Calculated properties

Within HSE06 hybrid DFT, a neutral Ti vacancy in Ti6Sn2O (space group P-3m1) (27-atom cell, from the pure elements) (remark: doubtful: it includes the strain energy of another functional's geometry) is found to have a defect formation enthalpy ΔHf of 1.60 eV.
Within DFT (PBEsol), a neutral Np vacancy (V_Np) (site 1 of 2) in NpPt3 (space group P6_3/mmc, hexagonal) (32-atom cell, Np-rich) is found to have a defect formation enthalpy ΔHf of 3.76 eV.
Within DFT (PBEsol), neutral interstitial N (N_i) in PuPd2Si2 (space group Fmmm, orthorhombic) (30-atom cell, from the pure elements) is found to have a defect formation enthalpy ΔHf of -0.84 eV.
A neutral Al vacancy (V_Al) (next to 3 N) in GaAlNAs (space group Cm, monoclinic) (36-atom cell, from the pure elements) was studied in HSE06 hybrid DFT (remark: doubtful: it includes the strain energy of another functional's geometry), where its defect formation enthalpy ΔHf equals 5.01 eV.
The neutral Cd self-interstitial (Cd_i) in ordered LiCdP0.5Sb0.5 (space group R3m, rhombohedral) (24-atom cell, from the pure elements) was studied in PET-OMat-S (machine-learned potential), where its defect formation enthalpy ΔHf equals 1.70 eV.
Within r2SCAN meta-GGA, a neutral I antisite on the Na site (I_Na) (site 1 of 2) in ordered Rb0.2Na0.8I (space group C2/m, monoclinic) (30-atom cell, from the pure elements) is found to have a defect formation enthalpy ΔHf of 3.25 eV.
Within DFT-LDA, a neutral Se antisite on the Sn site (Se_Sn) in HfSn2Se6 (space group P-3m1, trigonal) (36-atom cell, from the pure elements) (remark: doubtful: it includes the strain energy of another functional's geometry) is found to have a defect formation enthalpy ΔHf of 1.51 eV.
A neutral Te vacancy (V_Te) (site 2 of 2) in ordered LiInS0.5Te1.5 (space group C2, monoclinic) (32-atom cell, from the pure elements) was studied in HSE06 hybrid DFT, where its defect formation enthalpy ΔHf equals 2.07 eV.